When tetragonal ordered SnS₀.₅Se₀.₅ [P4/mmm, no. 123] (same cell size and shape as Pb₂SSe) is calculated with DFT-LDA, the elastic stiffness coefficient c44 is 19.78 GPa.
When rhombohedral ordered Cd₀.₂₅Zn₀.₇₅S₀.₇₅Se₀.₂₅ [R3m, no. 160] is calculated with Stillinger-Weber (force field), the elastic stiffness coefficient c44 is 34.35 GPa, the Poisson's ratio (Voigt–Reuss–Hill average) is 0.304, the longitudinal acoustic velocity (polycrystalline average) is 5.352 km s⁻¹, the polycrystalline transverse sound velocity is 2.839 km s⁻¹ and the θ_D^el is 337.9 K.
When ZrSi3C2Ge2 [P3m1] is calculated with PET-MAD-S 1.6 (machine-learned potential), the elastic stiffness coefficient c44 is 19.72 GPa.
We ran PET-OMAD-S (machine-learned potential) on rhombohedral Hf₆NbC₄N₃ [R3m, no. 160] and found that its elastic stiffness coefficient c44 is 191.9 GPa, its Poisson's ratio (Voigt–Reuss–Hill average) is 0.232, its longitudinal acoustic velocity (polycrystalline average) is 6.039 km s⁻¹, its polycrystalline transverse sound velocity is 3.567 km s⁻¹ and its θ_D^el is 517.5 K.
We ran PET-MAD-S 1.6 (machine-learned potential) on rhombohedral Cd₄Be₃SeTe₆ [R3m, no. 160] and found that its elastic stiffness coefficient c44 is 16.55 GPa.
When Mg2HfSiO6 [R3] is calculated with SevenNet-0 (machine-learned potential), the elastic stiffness coefficient c44 is 69.33 GPa, the Poisson's ratio (Voigt–Reuss–Hill average) is 0.274, the longitudinal acoustic velocity (polycrystalline average) is 6.834 km s⁻¹, the polycrystalline transverse sound velocity is 3.811 km s⁻¹ and the θ_D^el is 580.5 K.
When rhombohedral ordered AlP₀.₅As₀.₅ [R3m, no. 160] is calculated with PET-OMAD-S+D3(BJ) (machine-learned potential), the elastic stiffness coefficient c44 is 33.71 GPa, the Poisson's ratio (Voigt–Reuss–Hill average) is 0.292, the empirically estimated Vickers hardness is 5.818 GPa, the longitudinal acoustic velocity (polycrystalline average) is 6.453 km s⁻¹, the polycrystalline transverse sound velocity is 3.497 km s⁻¹ and the θ_D^el is 420.7 K.
When tetragonal ordered AlP₀.₇₅As₀.₂₅ [I4̄2m, no. 121] is calculated with GFN1-xTB (tight binding), the elastic stiffness coefficient c44 is 47.68 GPa, the Poisson's ratio (Voigt–Reuss–Hill average) is 0.279, the empirically estimated Vickers hardness is 5.433 GPa, the longitudinal acoustic velocity (polycrystalline average) is 6.630 km s⁻¹, the polycrystalline transverse sound velocity is 3.670 km s⁻¹ and the θ_D^el is 438.3 K.
We ran EAM (force field) on rhombohedral Co₂Cu₃ [R3̄m, no. 166] and found that its elastic stiffness coefficient c44 is 45.93 GPa, its Poisson's ratio (Voigt–Reuss–Hill average) is 0.326, its longitudinal acoustic velocity (polycrystalline average) is 4.910 km s⁻¹, its polycrystalline transverse sound velocity is 2.497 km s⁻¹ and its θ_D^el is 368.5 K.
When tetragonal LiCuGa₂Se₄ [I4̄, no. 82] is calculated with SevenNet-l3i5 (machine-learned potential), the elastic stiffness coefficient c44 is 25.27 GPa, the Poisson's ratio (Voigt–Reuss–Hill average) is 0.311, the longitudinal acoustic velocity (polycrystalline average) is 3.841 km s⁻¹, the polycrystalline transverse sound velocity is 2.012 km s⁻¹ and the θ_D^el is 234.9 K.
We ran PET-OMat-S (machine-learned potential) on Na5Cd2As3 [I4/mmm] and found that its elastic stiffness coefficient c44 is 20.40 GPa, its Poisson's ratio (Voigt–Reuss–Hill average) is 0.246, its longitudinal acoustic velocity (polycrystalline average) is 3.763 km s⁻¹, its polycrystalline transverse sound velocity is 2.185 km s⁻¹ and its θ_D^el is 248.8 K.
We ran PET-OMat-S (machine-learned potential) on rhombohedral MnCoC₂O₆ [R3̄, no. 148] and found that its elastic stiffness coefficient c44 is 42.23 GPa, its Poisson's ratio (Voigt–Reuss–Hill average) is 0.291, its longitudinal acoustic velocity (polycrystalline average) is 6.697 km s⁻¹, its polycrystalline transverse sound velocity is 3.633 km s⁻¹ and its θ_D^el is 556.4 K.